Simulation summary

rearranged form of amorphous HfO2 with F, then modified (added HF: 1.7 per nm²), recoil ejection of H2O from the surface, kick along the outward normal to the group H2O as a whole, which has 1 O-Hf bond to the surface and whose O lies 0.58 Å below the highest atom, 1.19 nm² cell at 0 K by PBEsol on r2SCAN geometries (remark: not checked against measurements; a learned potential made the glass) => ΔE for removal of neutral H2O to infinity (all atoms frozen) 1.72 eV